{"compound": "L10 CoPd", "system": "+2% biaxial strain in the (001) plane", "method": "DFT (LDA)", "calculated bandgap energy [eV]": 0.00, "measured": "unstrained Pd0.5Co0.5 (alloy): band gap 0 eV (metallic, no gap)"}
{"compound": "ZnSnN₂ (zinc tin nitride)", "space_group": "No. 166", "system": "on the lattice of ZnGeN2", "method": "HSE06@PBE", "calculated bandgap energy [eV]": 2.78}
{"compound": "CsCl-type AuLi", "space_group": "Pm-3m", "system": "on the lattice of AuZn", "method": "BLYP", "calculated bandgap energy [eV]": 0.00}
{"compound": "Mg₂AgSn₂", "space_group": "No. 141", "system": "on the lattice of Li2AgSn2", "method": "DFT-PBE", "calculated bandgap energy [eV]": 0.00}